bare Mo(110) surface, band of the antisymmetric Si-C stretch of CH3 bonded to Mo and Si (one mode per cell) at the reacting site before the step F* + SiMe3* → SiMe3F (earlier: SiMe3F dissociates at its bond to F), 1.1 nm² supercell / GGA-PBEsol / average bond length for the stretching mode 1.921 Å
hydroxylated monoclinic HfO2(-111), with 2.3 terminal OH and 2.3 bridging OH per nm², C atom (in C4H10Ga; bonded to 3 H and C; 1.4 Å above the adsorbate-free surface's top heavy atom) of the adsorbed product of the step O-H* + GaEt3 → O-GaEt2* + C2H6, coverage 0.76 per nm² / HSE06 ΔSCF on r²SCAN+rVV10 geometries (remark: not checked against measurements; the product may have lower forms) / C 1s core-level shift with respect to C bound to 3 H and one C in gas-phase triethylgallium -0.54 eV
gas-phase TS for protolytic formation of Mo(NH2NH)Br3 from MoBr4 and N2H4 with release of HBr, along the triplet reaction coordinate / ωB97X-D3(BJ) / Mo···Br separation in the bond undergoing cleavage 2.78 Å / Mayer bond order of the breaking Mo–Br bond 0.45 / H···N separation in the bond undergoing cleavage 1.77 Å / Mayer bond order of the breaking H–N bond 0.06 / interatomic distance R(Mo-N) of the incipient bond 2.04 Å / Mayer's bond order for the nascent molybdenum-nitrogen bond 1.36
otherwise H-covered Si(111), band of the antisymmetric Si-H stretch of SiH2 bonded to two Si (one mode per cell) at the reacting site after the step Si2H6(g) → Si2H5* + H* (at two neighbouring top atoms (bare Si and bare Si)), 1.2 nm² cell / rev-vdW-DF2 (remark: not checked against measurements; the product may have lower forms) / IR band intensity per simulation cell (electric field along the surface normal) 0.0 km/mol
Si0.5Ge0.5(100) slab with one Si-bound OH and one Ge-bound H per dimer, alternating between the two sides of the row, surface Si atom (bonded to O, Si and 2 Ge, and to N of the adsorbate; 1.1 Å below the adsorbate-free surface's top heavy atom) beside intact adsorbed Hf(NMe2)4, adsorbed at an areal density of 0.82/nm² / PBEsol ΔSCF on r²SCAN+rVV10 geometries (remark: its lab check passed, but had no case like this; one random arrangement of the alloy; at best metastable, as a reacted form is lower) / Si 2p3/2 core-level binding energy (CLBE, from the surface's pre-adsorption vacuum level, aligned to one measured peak) 105.03 eV / Si 2p3/2 chemical shift referenced to the substrate's own Si 2p3/2 line 1.26 eV
ZrO2:Nd (Pca2₁, 6.25% cation-site substitution, 1.56% of O sites vacant for charge balance), biaxially strained (0%) (001) film, single Zr30Nd2O63 SQS, coherent polarization reversal, O-crossing path through Pbcm (cation planes traversed) / HSE06 on r²SCAN+rVV10 geometries (remark: not checked against measurements) / polarization reversal barrier 157.7 meV per formula unit
wurtzite GaN, missing Ga atom next to O at the N position, total magnetic moment 1 μB for q = +1 and 2 μB for q = 0 / DD-r²SCAN (remark: the spin is unsure; may be a broken-symmetry spin state; the carrier's state changes on the way, so the curve is extrapolated; the carrier changes its orbital on the way; from an extrapolated curve; such barriers missed their lab check, and real ones can be far lower) / ΔE_b for electron capture, q = +1 (classical, from potential energy curves along the configuration coordinate) 1.87 eV
Al8SbAs7 (space group F-43m), interstitial B, an ordered alloy / HSE (remark: a lower state may be missing; this method missed its lab check) / (-/+) CTL above the VBM 1.28 eV / (-/+) CTL below the CBM 0.38 eV
MoN (space group Pnma), Zr migration by the vacancy mechanism, on Mo's site, paired with a vacancy of Mo, axes b < c < a, rich limits set by the pure elements or spontaneous vacancies, ignoring other compounds / PBEsol on r²SCAN geometries (remark: the same calculation in r2SCAN missed its lab check; the perfect host can distort, which makes this less sure; a structure wasn't relaxed in its final electronic state; diffusion in real samples may be far faster) / diffusion activation energy at the equilibrium vacancy concentration under Mo-rich conditions 4.09 eV / diffusion activation energy at the equilibrium vacancy concentration under N-rich conditions 3.02 eV
w-AlN, missing Al atom next to Sc at the Al position, charge -2, spin 1/2, about C1 symmetry, nucleus: Al with 4 N at 1.88 to 1.90 Å, 4.6 Å from the atom with the most spin / PBEsol on HSE06 geometries / ²⁷Al quadrupolar coupling constant 2.15 MHz / atomic spin population (Voronoi partitioning) 0.004 electrons
non-crystalline SiO2 of normal mass density from a bond-switching simulation, one NO molecule, guest stationary in the most stable position of one cell, its centre 3.1 Å from the nearest atom of the empty glass, nearest guest–host pair O–O at 2.92 Å / r²SCAN+rVV10 (remark: the glass is a bond-switching model; the search can miss sites where the gas takes an electron or reacts) / q_Bader(molecule) -0.01 e / molecular spin moment ratio μ_mol/μ_free 0.99 / molecular bond length d 1.166 Å / maximum displacement d_max of any glass atom 0.04 Å / energy cost of deforming the glass 0.00 eV
V_In + 2 H near the a-HfO2/a-In2O3 interface, 3.0 angstroms inside the In2O3 (amorphous) from interface 1 / r²SCAN (remark: one site in one model; the glass itself may hold the carrier; includes a wider rearrangement of the stack; the same calculation in HSE06 missed its lab check) / (+5/+3) charge transition level above the a-In2O3 VBM 0.04 eV / (+5/+1) charge transition level above the a-In2O3 VBM 0.07 eV / (+3/+1) charge transition level above the a-In2O3 VBM 0.10 eV / (+1/-1) charge transition level above the a-In2O3 VBM 1.12 eV
HfSiO4 (space group I41/amd), N at the O position, spin magnetic moments of 1 and 0 μB in charge states +2 and +1, respectively, metastable in charge state +2 / HSE (remark: one charge is never the lowest (negative U); the same atoms are lower as another defect; the spin is unsure; such values missed their lab check) / emission bandwidth at 0 K for electron capture by a center of charge +2 0.63 eV
WSi2 (space group I4/mmm), C hopping between interstitial positions / PBEsol on rescaled r²SCAN geometries (remark: not checked against measurements) / classical energy barrier to three-dimensional migration (no ZPE) 1.04 eV / 3D diffusion barrier with r2SCAN zero-point correction 0.98 eV
TiC/Zn0.67Mg0.33O/TiC stack in short circuit ((0001)-oriented wurtzite film, C-terminated (111) electrodes), single-domain film of 8 cation layers, zigzag-chain ordering of the minority cation, NaCl-type TiC coherently strained to the film / RPBE on r²SCAN+rVV10 geometries (remark: the same calculation in HSE06 missed its lab check; the electrode is strained by up to 6.1%; an electrode reconstructed; an interface reacted; a band edge may be pinned at the Fermi level) / electron barrier Φ_e at the interface with negative bound polarization charge 1.36 eV / φ_Bn at the interface where P points from the film into the electrode 0.21 eV / p-type Schottky barrier with polarisation pointing away from the interface 0.50 eV / hole barrier height for polarization directed toward the interface 1.65 eV
zinc blende AlN co-doped with 8.33% Mg and 8.33% Ge on the cation sites, zero stress, one Al40Mg4Ge4N48 special quasirandom structure (SQS) / r²SCAN (remark: not checked against measurements) / a-axis length 4.400 Å
clean InP(110), intact adsorbed MoO2Cl2, adsorbed at an areal density of 0.68/nm² / r²SCAN on r²SCAN+rVV10 geometries / adsorbate-induced vacuum level shift relative to the adsorbate-free surface 0.44 eV
B substituting for Si at the metastable form of the coincidence interface of Si-terminated NiSi2(111) with O-terminated α-quartz SiO2(0001), most stable site, one solute atom per 0.88 nm², matched at 7:4 surface cells, rotated by 19.1°, SiO2 strained by 2.4% and 2.4% / r²SCAN (remark: an idealized interface, with no sites tried inside the SiO2; the partner has distorted; the clean interface may be only metastable) / nearest Si neighbour distance from the B solute 2.07 Å / nearest Ni neighbour distance from the B solute 2.25 Å / Bader charge on the B solute atom -1.34 e / Voronoi atomic volume of segregated B 12.8 Å^3
the reaction Si2H6* → 2 SiH3* on Si-terminated NbSi2(10-12) precovered with 5.2 I per nm², 1.53 nm² cell / RPBE//rev-vdW-DF2 (remark: the layer rearranges into a higher form than its reference, and a lower one may exist; an adsorbed state may be short-lived; no saddle, and the path may rise further) / peak energy of the proposed pathway relative to the adsorbed products at infinite separation 2.72 eV
Si(OSiH3)F2-OSiH3 cluster (model of SiO2) at the intermediate of Si-O bond scission by H3O⁺ acid hydrolysis in water, no further explicit waters, etchant at 1 mol/L, associative path; at this point: adduct / B3LYP-D4/C-PCM / length of the Si–O bond to the leaving group 1.841 Å
α-Al2O3 (0001) (hydroxylated, bridging OH: 15.3 nm⁻²), Cl atom (in Cl2Si; bonded to Si; accepting an H bond from O; Cl-Si 2.19 Å) of the adsorbed product of the step O-H* + O-SiCl3* → (O)2SiCl2* + HCl (earlier: SiCl4 binds at O-H and loses Cl as HCl), adsorbed at an areal density of 0.73/nm² / r²SCAN+rVV10 (remark: the product may have lower forms) / H-to-acceptor distance in the hydrogen bond received from oxygen 2.55 Å / perpendicular height above the outermost heavy atom of the adsorbate-free substrate 2.5 Å
Nb (space group Im-3m), Ta migration by the vacancy mechanism, path: the lowest for long-range travel, on Nb's site, paired with a vacancy of Nb / GGA-PBEsol (remark: this method makes the host too soft in shear; an unconfirmed saddle; this method missed its lab check) / diffusion barrier at -1.5% volume change under isotropic (hydrostatic) strain 0.549 eV / diffusion barrier at +1.5% volume change under isotropic (hydrostatic) strain 0.559 eV / diffusion barrier with -2% equibiaxial strain applied in the (110) plane (most favourable orientation) 0.459 eV / diffusion barrier with +2% equibiaxial strain applied in the (110) plane (most favourable orientation) 0.487 eV / migration energy at -1% strain under uniaxial stress along [100], most favorable orientation 0.543 eV / migration energy at +1% strain under uniaxial stress along [100], most favorable orientation 0.543 eV
Pca2_1 Hf0.5Zr0.5O2 (011) slab in vacuum (8 cation layers), polar direction c, Hf/Zr/Hf/Zr plane sequence, each surface loses 1 O and gains as many NH per 37 Å² cell / r²SCAN+rVV10 (remark: not checked against measurements; it may have no barrier to the lower form; only metastable) / ECoN in cation layer 7 (numbered from the positive face of the polarization) 6.5 / ECoN in cation layer 8 (numbered from the positive face of the polarization) 5.2
amorphous In-Zn-O with In:Zn = 1:2, Zn atom (bonded to 4 O; 3.50 Å from the defect) at an O vacancy holding one H (charge +1; as H on metal; the missing O was bonded to 2 In and 1 Zn; nearest metals Zn at 1.8 Å, In at 2.0 Å, In at 2.3 Å, In at 3.2 Å and Zn at 3.5 Å) / r²SCAN (remark: such values missed their lab check; a learned potential made the glass) / ⁶⁷Zn NQCC (C_Q) -23.4 MHz / asymmetry parameter of the nuclear quadrupole interaction 0.20
ZnGaInO4 (space group P2/m), missing Zn atom next to Sn at the Ga position, cation-ordered structure, total magnetic moment 1 μB for q = 0 and 0 μB for q = -1 / HISS (remark: one charge is never the lowest (negative U); such values missed their lab check) / E_rel (q = 0, from the q = -1 geometry) 1.19 eV / electron–phonon coupling strength (Huang–Rhys factor) in charge state 0, from the geometry of charge state -1 34 / effective phonon energy at charge 0, 0/-1 configuration coordinate 30 meV / E_rel (q = -1, from the q = 0 geometry) 1.32 eV / electron–phonon coupling strength (Huang–Rhys factor) in charge state -1, from the geometry of charge state 0 34 / effective phonon energy at charge -1, 0/-1 configuration coordinate 35 meV
non-crystalline In–Ga–Zn oxide with [In]:[Ga]:[Zn] = 1:1:2, O atom (bonded to 1 Ga and 3 Zn; 3.30 Å from the defect) at an O vacancy with one H 3.7 Å away (charge -1; as H on metal; the missing O was bonded to 2 Ga and 1 Zn; the metals nearest to the vacant site are Zn at 1.4 Å, In at 1.9 Å, Zn at 2.3 Å, Ga at 3.0 Å and Zn at 3.3 Å) / r²SCAN (remark: not checked against measurements; a learned potential made the glass; metals trap two of the electrons, and in HSE06 such forms are almost never as stable as charge +1; without the cell's charged background, about 0.2 eV higher per unit of positive charge; with the core hole its sign may differ) / O 1s binding energy shift in the initial-state approximation, relative to the O mean in the pristine film 0.28 eV / change in the atom's initial-state O 1s binding energy on introducing the defect -0.41 eV
layered hexagonal (held flat) AlN with Mg on 16.7% of the cation sites and Zr on 16.7% of the cation sites, clamped to the wurtzite phase's (0001) plane at -2% biaxial strain, one quasi-random Al32Mg8Zr8N48 cell / HSE06 on r²SCAN+rVV10 geometries (remark: this method missed its lab check) / calculated energy band gap (counting any defect levels) 1.8 eV
bare Rh(111) surface, reaction Cl* + AlMe2* → AlMe2Cl (ligand's removal by a reducing agent's fragment; following AlMe2Cl → AlMe2* + Cl*; the grafted Al is bonded to three Rh of the surface), surface cell area 0.99 nm² / r²SCAN+rVV10 (remark: r2SCAN+rVV10's magnetism here may be an artefact) / lower bound on ν‡ (imaginary mode, absolute value) 89 cm-1
wz-GaN:Zn,Si with 16.7% Zn and 16.7% Si as percentages of all cation sites, (0001) film, in-plane biaxial strain -2%, a single quasi-random Ga32Zn8Si8N48 configuration, best (lowest) unconstrained path found for reversing P in 48 f.u. / r²SCAN (remark: not checked against measurements) / polarization reversal barrier 114.6 meV per formula unit
amorphous In-Ga-O with In:Ga = 1:5, Ga atom (bonded to 6 O at 1.86 to 2.15 Å), quenched sample no. 7, free of defects / r²SCAN (remark: such values missed their lab check; a learned potential made the glass) / ⁷¹Ga quadrupolar coupling constant C_Q -25.5 MHz / asymmetry parameter of the nuclear quadrupole interaction 0.37
Sn substituted at the Ta position in non-crystalline Ta4N, site-averaged / PBEsol on r²SCAN geometries (remark: not checked against measurements; a learned potential made the glass) / energy of substitution with Sn and Ta chemical potentials taken from the bulk elements 1.34 eV
NiSi (space group Pnma), pair of substitutional As on the Si site and off-centre substitutional O on the Ni site, MnP prototype, 96-site cell, pair distance d = 4.59 Å vs 3.48 Å between their ideal sites, no host neighbors in common, O 3-fold coordinated by Si / r²SCAN / nearest O–Si separation 1.74 Å / offset Δr(O) from the lattice site 1.14 Å